Simulation summary

HfNiGe2 [P4/nmm] was studied in r²SCAN, where its first-neighbor distance r(Ni–Ge) equals 2.37 Å, its smallest germanium–germanium separation d_min equals 2.68 Å and its first-neighbor distance r(Hf–Ge) equals 2.80 Å. Within r²SCAN, CsScF₄ [Pmmn] is found to have a first-neighbor distance r(Sc–F) of 1.97 Å and a first-neighbor distance r(Cs–F) of 3.04 Å. HfZrIn [I4mm] was studied in r²SCAN, where its first-neighbor distance r(Hf–In) equals 3.05 Å and its first-neighbor distance r(Zr–In) equals 3.08 Å. Within r2SCAN+rVV10, C₈H₈CuN₄NaO₂Se₄ [P2₁/c] is found to have a first-neighbor distance r(O–H) of 0.98 Å, a first-neighbor distance r(C–H) of 1.08 Å, a first-neighbor distance r(C–N) of 1.33 Å, a first-neighbor distance r(C–Se) of 1.88 Å, a first-neighbor distance r(Cu–Se) of 2.30 Å and a first-neighbor distance r(Na–O) of 2.39 Å. Within r2SCAN+U, Fe₅O₂F₈ [P2₁] is found to have a first-neighbor distance r(Fe–O) of 1.82 Å and a first-neighbor distance r(Fe–F) of 1.99 Å. Within r²SCAN, K₆TcF₁₂ [P-1] is found to have a first-neighbor distance r(Tc–F) of 1.86 Å, a smallest fluorine–fluorine separation d_min of 1.96 Å and a first-neighbor distance r(K–F) of 2.45 Å. Mn₂CrS₆ [C2/m] was studied in r2SCAN+rVV10, where its first-neighbor distance r(Mn–S) equals 2.32 Å and its first-neighbor distance r(Cr–S) equals 2.37 Å. Y₄AsS₃ [I4/mmm] was studied in r²SCAN, where its first-neighbor distance r(Y–S) equals 2.79 Å and its first-neighbor distance r(Y–As) equals 2.80 Å. Y₃Rh₂Si₂ [Pbcm] was studied in r²SCAN, where its first-neighbor distance r(Rh–Si) equals 2.45 Å, its first-neighbor distance r(Y–Rh) equals 2.85 Å and its first-neighbor distance r(Y–Si) equals 2.94 Å. Within r2SCAN+U+rVV10, K₂CuBr₄ [P4/mmm] is found to have a first-neighbor distance r(Cu–Br) of 2.43 Å and a first-neighbor distance r(K–Br) of 3.36 Å. Within r²SCAN, K2Au3 [Immm] is found to have a smallest gold–gold separation d_min of 2.71 Å and a first-neighbor distance r(K–Au) of 3.36 Å. Within r²SCAN, Mg2AuBi [P4/mmm] is found to have a first-neighbor distance r(Mg–Au) of 2.83 Å and a first-neighbor distance r(Mg–Bi) of 3.35 Å.